formula; space group; system; method; result
Sr4AuIn; Pnma, #62; Mössbauer signal from 197Au nuclei; DFT (r2SCAN); "quadrupole splitting ΔEQ of Au -1.36 mm/s; electric field gradient (EFG) Vzz at gold nuclei -12.7 ×10²¹ V/m²; Au quadrupolar asymmetry parameter ηQ 0.20"
BaSr2Au2; P4/mbm, #127; Mössbauer signal from 197Au nuclei; DFT (r2SCAN); "quadrupole splitting ΔEQ of Au 1.62 mm/s; electric field gradient (EFG) Vzz at gold nuclei 14.7 ×10²¹ V/m²; Au quadrupolar asymmetry parameter ηQ 0.48"
ScHfNiIr; F-43m; 193Ir Mössbauer spectrum; DFT (r2SCAN); quadrupole splitting ΔEQ of Ir 0.03 mm/s
Ba3Au2In9; Immm, #71; Mössbauer signal from 197Au nuclei; DFT (r2SCAN); "quadrupole splitting ΔEQ of Au -0.85 mm/s; electric field gradient (EFG) Vzz at gold nuclei -7.42 ×10²¹ V/m²; Au quadrupolar asymmetry parameter ηQ 0.68"
BaIrCu2; R3m, #160; Mössbauer signal from 193Ir nuclei; DFT (r2SCAN); "quadrupole splitting ΔEQ of Ir 3.93 mm/s; electric field gradient (EFG) Vzz at iridium nuclei 25.5 ×10²¹ V/m²; Ir quadrupolar asymmetry parameter ηQ 0.00"
SrIrCu3; Cmcm; 193Ir Mössbauer spectrum; DFT (r2SCAN); "quadrupole splitting ΔEQ of Ir -1.33 mm/s; electric field gradient (EFG) Vzz at iridium nuclei -8.08 ×10²¹ V/m²; Ir quadrupolar asymmetry parameter ηQ 0.63"
YbAuSb; P63mc; 197Au Mössbauer spectrum; DFT (r2SCAN); "quadrupole splitting ΔEQ of Au 1.18 mm/s; electric field gradient (EFG) Vzz at gold nuclei 11.1 ×10²¹ V/m²; Au quadrupolar asymmetry parameter ηQ 0.00"
IrF6; Pnma, #62; Mössbauer signal from 193Ir nuclei; r²SCAN+rVV10; quadrupole splitting ΔEQ of Ir 0.07 mm/s
Pt3Cu12Au; P4/mmm, #123; Mössbauer signal from 197Au nuclei; DFT (r2SCAN); quadrupole splitting ΔEQ of Au -0.04 mm/s
VIr2Zn2; Cmmm, #65; Mössbauer signal from 193Ir nuclei; DFT (r2SCAN); "quadrupole splitting ΔEQ of Ir 2.45 mm/s; electric field gradient (EFG) Vzz at iridium nuclei 15.6 ×10²¹ V/m²; Ir quadrupolar asymmetry parameter ηQ 0.36"
YAu2Sn; P63/mmc; 197Au Mössbauer spectrum; DFT (r2SCAN); "quadrupole splitting ΔEQ of Au -0.52 mm/s; electric field gradient (EFG) Vzz at gold nuclei -4.94 ×10²¹ V/m²; Au quadrupolar asymmetry parameter ηQ 0.00"
Ti3VIr2; Pmmm; 193Ir Mössbauer spectrum; DFT (r2SCAN); "quadrupole splitting ΔEQ of Ir -2.72 mm/s; electric field gradient (EFG) Vzz at iridium nuclei -15.8 ×10²¹ V/m²; Ir quadrupolar asymmetry parameter ηQ 0.87"
Sr2AuIn; P2_1/m, #11; Mössbauer signal from 197Au nuclei; DFT (r2SCAN); "quadrupole splitting ΔEQ of Au 2.30 mm/s; electric field gradient (EFG) Vzz at gold nuclei 20.0 ×10²¹ V/m²; Au quadrupolar asymmetry parameter ηQ 0.72"
Au3In3Sb; R-3, #148; Mössbauer signal from 197Au nuclei; DFT (r2SCAN); "quadrupole splitting ΔEQ of Au 0.91 mm/s; electric field gradient (EFG) Vzz at gold nuclei 7.88 ×10²¹ V/m²; Au quadrupolar asymmetry parameter ηQ 0.76"
Hf2MoIr; P4/mmm, #123; Mössbauer signal from 193Ir nuclei; DFT (r2SCAN); "quadrupole splitting ΔEQ of Ir 4.56 mm/s; electric field gradient (EFG) Vzz at iridium nuclei 29.6 ×10²¹ V/m²; Ir quadrupolar asymmetry parameter ηQ 0.00"
Heusler Au2TiIn; -; Mössbauer signal from 197Au nuclei; DFT (r2SCAN); "quadrupole splitting ΔEQ of Au -0.09 mm/s; electric field gradient (EFG) Vzz at gold nuclei -0.81 ×10²¹ V/m²; Au quadrupolar asymmetry parameter ηQ 0.00"
Ag2Au; Cmcm, #63; Mössbauer signal from 197Au nuclei; DFT (r2SCAN); "quadrupole splitting ΔEQ of Au -0.17 mm/s; electric field gradient (EFG) Vzz at gold nuclei -1.57 ×10²¹ V/m²; Au quadrupolar asymmetry parameter ηQ 0.39"
La6Au2PN; P2_1/c, #14; Mössbauer signal from 197Au nuclei; r²SCAN+rVV10; "quadrupole splitting ΔEQ of Au 1.76 mm/s; electric field gradient (EFG) Vzz at gold nuclei 14.6 ×10²¹ V/m²; Au quadrupolar asymmetry parameter ηQ 0.93"
HoIr2Si2; I4/mmm, #139; Mössbauer signal from 193Ir nuclei; DFT (r2SCAN); "quadrupole splitting ΔEQ of Ir -0.39 mm/s; electric field gradient (EFG) Vzz at iridium nuclei -2.54 ×10²¹ V/m²; Ir quadrupolar asymmetry parameter ηQ 0.00"
Li2AuVO2; P-3m1, #164; Mössbauer signal from 197Au nuclei; DFT (r2SCAN); "quadrupole splitting ΔEQ of Au 4.04 mm/s; electric field gradient (EFG) Vzz at gold nuclei 38.1 ×10²¹ V/m²; Au quadrupolar asymmetry parameter ηQ 0.01"
Hf5Mn4Ir; P4/mmm; 193Ir Mössbauer spectrum; DFT (r2SCAN); "quadrupole splitting ΔEQ of Ir -2.75 mm/s; electric field gradient (EFG) Vzz at iridium nuclei -17.8 ×10²¹ V/m²; Ir quadrupolar asymmetry parameter ηQ 0.00"
Sc2AuN; Cmcm, #63; Mössbauer signal from 197Au nuclei; DFT (r2SCAN); "quadrupole splitting ΔEQ of Au 2.23 mm/s; electric field gradient (EFG) Vzz at gold nuclei 20.7 ×10²¹ V/m²; Au quadrupolar asymmetry parameter ηQ 0.29"
Ni15IrZn4; P4/mmm, #123; Mössbauer signal from 193Ir nuclei; DFT (r2SCAN); "quadrupole splitting ΔEQ of Ir -0.45 mm/s; electric field gradient (EFG) Vzz at iridium nuclei -2.90 ×10²¹ V/m²; Ir quadrupolar asymmetry parameter ηQ 0.00"
La5Au2Sn; I4/mcm, #140; Mössbauer signal from 197Au nuclei; DFT (r2SCAN); "quadrupole splitting ΔEQ of Au 0.96 mm/s; electric field gradient (EFG) Vzz at gold nuclei 8.52 ×10²¹ V/m²; Au quadrupolar asymmetry parameter ηQ 0.64"
Y6AuC3; P2_1/m, #11; Mössbauer signal from 197Au nuclei; DFT (r2SCAN); "quadrupole splitting ΔEQ of Au -4.36 mm/s; electric field gradient (EFG) Vzz at gold nuclei -38.6 ×10²¹ V/m²; Au quadrupolar asymmetry parameter ηQ 0.64"
HfZr2IrAu2In3; Amm2, #38; Mössbauer signal from 197Au nuclei; DFT (r2SCAN); "quadrupole splitting ΔEQ of Au -0.30 mm/s; electric field gradient (EFG) Vzz at gold nuclei -2.67 ×10²¹ V/m²; Au quadrupolar asymmetry parameter ηQ 0.65"
LiBa3IrO6; C2/c, #15; Mössbauer signal from 193Ir nuclei; DFT (r2SCAN); "quadrupole splitting ΔEQ of Ir 3.06 mm/s; electric field gradient (EFG) Vzz at iridium nuclei 19.7 ×10²¹ V/m²; Ir quadrupolar asymmetry parameter ηQ 0.19"
Li2AgAuI4; I-42m, #121; Mössbauer signal from 197Au nuclei; r²SCAN+rVV10; "quadrupole splitting ΔEQ of Au -0.04 mm/s; electric field gradient (EFG) Vzz at gold nuclei -0.34 ×10²¹ V/m²; Au quadrupolar asymmetry parameter ηQ 0.00"
BaMgAuZn2; Imm2, #44; Mössbauer signal from 197Au nuclei; DFT (r2SCAN); "quadrupole splitting ΔEQ of Au -1.99 mm/s; electric field gradient (EFG) Vzz at gold nuclei -16.8 ×10²¹ V/m²; Au quadrupolar asymmetry parameter ηQ 0.86"
SrMgAu2Sn; I-4m2, #119; Mössbauer signal from 197Au nuclei; DFT (r2SCAN); "quadrupole splitting ΔEQ of Au 2.40 mm/s; electric field gradient (EFG) Vzz at gold nuclei 22.4 ×10²¹ V/m²; Au quadrupolar asymmetry parameter ηQ 0.25"
Sc7Au2Se2; Imm2; 197Au Mössbauer spectrum; DFT (r2SCAN); "quadrupole splitting ΔEQ of Au 2.40 mm/s; electric field gradient (EFG) Vzz at gold nuclei 21.7 ×10²¹ V/m²; Au quadrupolar asymmetry parameter ηQ 0.52"
Ba2RhIrGa6; C2/m, #12; Mössbauer signal from 193Ir nuclei; DFT (r2SCAN); "quadrupole splitting ΔEQ of Ir -1.65 mm/s; electric field gradient (EFG) Vzz at iridium nuclei -9.94 ×10²¹ V/m²; Ir quadrupolar asymmetry parameter ηQ 0.69"